The etch step (*O)SiF3 + HF(g) → *OH + SiF4(g) (HF breaking the last Si-O back bond, with a neighbouring group of the surface as the proton's relay; once the site has reacted with 1 HF) on α-quartz SiO2(0001) with 9.7 geminal silanols per nm² (1.44 nm² cell) was studied in r2SCAN+rVV10 (remark: not checked against measurements), where its adsorption energy before reaction (negative if bound) equals -0.61 eV, its reaction energy (from the separated reactants to the separated products) equals -0.22 eV, its reaction energy (from the separated reactants to the adsorbed products, before desorption) equals -0.66 eV and its desorption energy of the gaseous product equals 0.45 eV.
The etch step H(g) → H (on its neighbour Si), with the surface's Si-Si parted (the first reaction of H• near the Si-Si back bond of (*Si)2(*SiCl)SiCl) on Si(100)-(2×1) slab fully Cl-capped at the dimers, one Cl per dimer atom (1.18 nm² supercell) was studied in rev-vdW-DF2//r2SCAN+rVV10 (remark: not checked against measurements), where its adsorption energy before reaction (negative if bound) equals -0.07 eV and its reaction energy (from the separated reactants to the product) equals -1.11 eV.